Calculated properties

| formula | space group | case | method | result |
|---|---|---|---|---|
| Be3SiAs2Te2 | P-4m2 | - | DFT-HSE06 | computed E_g^dir 1.34 eV |
| Ag2In2TeSe3 | C2 | (101) surface | r2SCAN+rVV10 | surface energy per unit area 0.46 J m-2 |